Within LAK on r2SCAN geometries, an O atom (bonded to 3 Ga; 2.97 Å from the defect) at an O vacancy (charge +2; the missing O was bonded to 1 In, 2 Ga and 1 Zn; nearest metals Zn at 2.2 Å, Ga at 2.3 Å, Ga at 2.3 Å, In at 2.5 Å and Ga at 3.3 Å) in amorphous In-Ga-Zn oxide (In:Ga:Zn = 2:3:1) (remark: such values missed their lab check; a learned potential made the glass; includes a lasting rearrangement of the glass) is found to have a ¹⁷O quadrupole coupling C_Q (eQV_zz/h) of 6.07 MHz.
Within r2SCAN with semicore states, an O atom (bonded to 2 Ga and 1 Zn at 1.82 to 1.98 Å) (the higher in coupling of 2 such) in amorphous oxide of Ga and Zn in the atomic ratio 2:1 (defect-free, quenched sample 3) (remark: such values missed their lab check; a learned potential made the glass) is found to have a ¹⁷O quadrupole coupling C_Q (eQV_zz/h) of 5.34 MHz.
An O atom (bonded to 3 Ga; 3.42 Å from the defect) at an O vacancy (charge +2; the missing O was bonded to 2 Ga and 1 Zn; nearest metals Ga at 2.0 Å, Ga at 2.1 Å, Zn at 2.5 Å, Ga at 3.6 Å and Zn at 3.7 Å) in amorphous oxide of Ga and Zn in the atomic ratio 5:1 was studied in DFT (r2SCAN) (remark: such values missed their lab check; a learned potential made the glass), where its ¹⁷O quadrupole coupling C_Q (eQV_zz/h) equals 4.62 MHz and its EFG tensor asymmetry equals 0.82.
Within HSE06 on r2SCAN geometries, an O atom (neighbours Ga at 1.97 Å (which has 4 O), Zn at 1.98 Å (3 O), Zn at 1.99 Å (4 O), Zn at 2.09 Å (3 O); 2.62 Å from the defect) at an O vacancy holding one H (charge +1; as H on metal; the missing O was bonded to 1 Ga and 3 Zn; nearest metals Ga at 1.8 Å, Zn at 2.0 Å, Zn at 2.5 Å, Zn at 2.7 Å and Ga at 3.2 Å) in amorphous oxide of Ga and Zn in the atomic ratio 1:5 (remark: such values missed their lab check; a learned potential made the glass) is found to have a ¹⁷O quadrupole coupling C_Q (eQV_zz/h) of 3.51 MHz and an EFG tensor asymmetry of 0.49.
Within LAK on r2SCAN geometries, an O atom (bonded to 3 In and 1 Zn at 1.98 to 2.27 Å) in amorphous oxide of In and Zn in the atomic ratio 2:1 (defect-free, quenched sample 6) (remark: such values missed their lab check; a learned potential made the glass) is found to have a ¹⁷O quadrupole coupling C_Q (eQV_zz/h) of -2.83 MHz.
An O atom (bonded to 3 In and 1 Zn; 2.59 Å from the defect) at interstitial H (charge -1; as H on metal; nearest metals In at 1.9 Å, In at 2.0 Å, In at 2.7 Å, In at 2.9 Å and In at 3.5 Å) in amorphous phase of In-Ga-Zn-O with 4:1:1 cation stoichiometry was studied in DFT (r2SCAN) (remark: such values missed their lab check; a learned potential made the glass; usually not the lowest form at this charge), where its ¹⁷O quadrupole coupling C_Q (eQV_zz/h) equals -1.71 MHz and its EFG tensor asymmetry equals 0.36.
An O atom (bonded to 3 In; 2.98 Å from the defect) at an O vacancy (charge +2; the missing O was bonded to 3 In; nearest metals In at 2.1 Å, In at 2.2 Å, In at 2.5 Å, In at 3.4 Å and In at 3.8 Å) in amorphous form of In₂O₃ was studied in HSE06 on r2SCAN geometries (remark: such values missed their lab check; a learned potential made the glass), where its ¹⁷O quadrupole coupling C_Q (eQV_zz/h) equals 5.88 MHz.
Within LAK on r2SCAN geometries, an O atom (bonded to 1 In and 2 Ga; 2.96 Å from the defect) at interstitial H (charge -1; as H on metal; nearest metals In at 1.9 Å, Ga at 1.9 Å, Zn at 2.0 Å, Ga at 3.1 Å and Ga at 3.3 Å) in amorphous phase of In-Ga-Zn-O with 1:3:2 cation stoichiometry (remark: such values missed their lab check; a learned potential made the glass; usually not the lowest form at this charge) is found to have a ¹⁷O quadrupole coupling C_Q (eQV_zz/h) of -2.19 MHz.
An O atom (bonded to 1 In, 1 Ga and 1 Zn; 3.69 Å from the defect) at interstitial H (charge +1; as a hydroxyl; nearest metals Ga at 2.4 Å, In at 2.8 Å, Ga at 2.8 Å, Ga at 3.0 Å and In at 3.1 Å) in amorphous phase of In-Ga-Zn-O with 1:4:1 cation stoichiometry was studied in DFT (r2SCAN) (remark: such values missed their lab check; a learned potential made the glass), where its ¹⁷O quadrupole coupling C_Q (eQV_zz/h) equals 5.98 MHz and its EFG tensor asymmetry equals 0.45.
Within HSE06 on r2SCAN geometries, an O atom (bonded to 1 In and 2 Ga; 3.97 Å from the defect) at an O vacancy holding one H (charge -1; as H on metal; the missing O was bonded to 3 Ga; nearest metals Ga at 2.0 Å, Ga at 2.2 Å, Ga at 2.2 Å, Ga at 3.4 Å and In at 3.5 Å) in amorphous In-Ga oxide (In:Ga = 1:5) (remark: such values missed their lab check; a learned potential made the glass; it may ionize in a larger cell; metals trap two of the electrons, and in HSE06 such forms are almost never as stable as charge +1) is found to have a ¹⁷O quadrupole coupling C_Q (eQV_zz/h) of 5.01 MHz.
Within DFT (r2SCAN), an O atom (bonded to 1 In, 1 Ga and 1 Zn; 3.41 Å from the defect) at interstitial H (charge +1; as a hydroxyl; nearest metals Zn at 2.6 Å, In at 2.6 Å, In at 2.7 Å, Zn at 2.9 Å and Ga at 3.2 Å) in amorphous InGaZnO₄ cooled from the melt at 270 K/ps (remark: such values missed their lab check; a learned potential made the glass; includes a lasting rearrangement of the glass) is found to have a ¹⁷O quadrupole coupling C_Q (eQV_zz/h) of 4.03 MHz and an EFG tensor asymmetry of 0.44.
Within DFT (r2SCAN), an O atom (bonded to 2 In and 2 Zn; 3.76 Å from the defect) at interstitial H (charge +1; as a hydroxyl; nearest metals Zn at 2.4 Å, Zn at 2.4 Å, Zn at 2.5 Å, Zn at 2.6 Å and In at 2.6 Å) in amorphous oxide of In and Zn in the atomic ratio 1:2 (remark: such values missed their lab check; a learned potential made the glass) is found to have a ¹⁷O quadrupole coupling C_Q (eQV_zz/h) of 2.61 MHz and an EFG tensor asymmetry of 0.71.